DFT results

B2GP-PLYP-D3(BJ)//ωB97X-D3(BJ) predicts that the gas-phase dissociative electron attachment e⁻ + InHMeCl → InHMe + Cl⁻ (remark: not checked against measurements) has an E_th (thermochemical, 0 K) of 0.73 eV.
r2SCAN-D4//ωB97X-D3(BJ) predicts that CF2I⁺ formation from an isolated CF2ICF2I molecule (e⁻ + CF2ICF2I → CF2I + CF2I⁺ + 2e⁻) (parent molecule: tetrafluoro-1,2-diiodoethane) has an E_th (thermochemical, 0 K) of 11.43 eV.
PBE0-D3(BJ)//ωB97X-D3(BJ) gives the CF3 + F⁻ channel of DEA to gaseous CF4 (remark: not checked against measurements) an E_th (thermochemical, 0 K) of 2.18 eV.
CCSD(T)//ωB97X-D3(BJ) gives the gas-phase electron-impact dissociative ionization TiH2F2 + e⁻ → TiH2F⁺ (rearranged) + F + 2e⁻ (remark: not checked against measurements; a large triples correction) an E_th (thermochemical, 0 K) of 13.89 eV.
B2GP-PLYP-D3(BJ)//ωB97X-D3(BJ) gives the gas-phase DEA reaction Ti(SiH3)Cl3 + e⁻ → Ti(SiH3)Cl2⁻ + Cl (remark: not checked against measurements) an E_th (thermochemical, 0 K) of 2.30 eV.
B2GP-PLYP-D3(BJ)//ωB97X-D3(BJ) predicts that the gas-phase dissociative ionization e⁻ + AlH2Ph → AlHPh + H⁺ + 2 e⁻ (remark: not checked against measurements) has an E_th (thermochemical, 0 K) of 17.13 eV.
PBE0-D3(BJ)//ωB97X-D3(BJ) predicts that the gas-phase dissociative electron attachment e⁻ + Zr(NH2)(NMe2) → Zr(NMe2)⁻ + NH2 (remark: not checked against measurements; a ground state's spin is unsure) has an E_th (thermochemical, 0 K) of 3.77 eV.
ωB97M-V//ωB97X-D3(BJ) gives dissociative electron ionisation of isolated Y(OH)2 (products: Y(OH), OH⁺, 2 e⁻) (remark: not checked against measurements) an E_th (thermochemical, 0 K) of 17.82 eV.